[GW (G0W0 from r2SCAN)] K4BeP2 (R-3m): calculated energy band gap = 2.51 eV
[HSE06] NaInGe2O6 pyroxene: calculated energy band gap = 4.40 eV
[r2SCAN+U] LiCo2AuO4 (P-3m1): calculated energy band gap = 1.07 eV
[HSE06] PbCl2-type BaBrCl: calculated energy band gap = 5.61 eV
[r2SCAN] Hf2InC MAX phase (P63/mmc): calculated energy band gap = 0.00 eV [experimental value: band gap = 0 eV (211 MAX phase, a metal, no gap)]
[r2SCANh] VO (Pmmn): calculated energy band gap = 2.89 eV
[G0W0 with spin-orbit coupling] Ba2NiH6 (C2/m): calculated energy band gap = 2.97 eV
[GW (G0W0 from r2SCAN)] ordered Ga0.5Al0.5Cl2 (Pnna), start: r²SCAN: calculated energy band gap = 6.92 eV
[PBE] IrBe2Al (Fm-3m): calculated energy band gap = 0.00 eV
[r2SCAN+rVV10] AsSI (P21/c): calculated energy band gap = 2.00 eV
[DD-r2SCANH with spin-orbit coupling] SbOCl (Pnma): calculated energy band gap = 4.84 eV
[HSE06] alpha-MnS (Fm-3m): calculated energy band gap = 2.82 eV
[HSE06] La2SiCl2 (R-3m): calculated energy band gap = 0.65 eV
[HSE06] ZnP4 (P21/c): calculated energy band gap = 0.57 eV
[HSE06] SrHF (P4/nmm): calculated energy band gap = 4.03 eV
[r2SCAN] Zr5CuBi3 (P63/mcm): calculated energy band gap = 0.00 eV